DFT results

formula  system  method  remark  initial mean ICOHP of intact Si–Si backbonds, surface Si later bonded to 1 added F [eV]  mean ICOHP per intact Si–Si back bond in the modified surface, surface Si carrying 1 added F [eV]
Si(111) with one H on every top Si atom after H→F exchange of 5.2 per nm²  1.15 nm^2 surface supercell  r²SCAN+rVV10  from a provisional projection  -5.55  -5.69